DFT results

When monoclinic ordered Sn0.5Ge0.5S in P2_1/m, No. 11 is calculated with r²SCAN+rVV10, the number of electrons in occupied 3p states per S atom is 4.5 and the barycentre of the filled part of the S 3p band referenced to the valence band edge Ev is -3.46 eV.

We ran r²SCAN on orthorhombic TiVMo3 intermetallic in Cmcm, No. 63 and found that its number of electrons in occupied 3d states per Ti atom is 2.9, its mean energy of the filled titanium 3d states measured from the Fermi level is -1.49 eV, its number of electrons in occupied 3d states per V atom is 3.8, its mean energy of the filled vanadium 3d states measured from the Fermi level is -1.61 eV, its number of electrons in occupied 4d states per Mo atom is 5.3 and its mean energy of the filled molybdenum 4d states measured from the Fermi level is -2.16 eV.

When Ba4P3 in Pbam is calculated with r²SCAN+rVV10, the number of electrons in occupied 5p states per Ba atom is 6.0, the barycentre of the filled part of the Ba 5p band referenced to the valence band edge Ev is -13.19 eV, the number of electrons in occupied 3p states per P atom is 4.8 and the barycentre of the filled part of the P 3p band referenced to the valence band edge Ev is -1.19 eV.

When BaSn2Sb2 in R-3m is calculated with r²SCAN+rVV10, the number of electrons in occupied 5s states per Sb atom is 1.7, the mean energy of the filled antimony 5s states measured from the Fermi level is -9.69 eV, the number of electrons in occupied 5p states per Sb atom is 3.9 and the mean energy of the filled antimony 5p states measured from the Fermi level is -2.84 eV.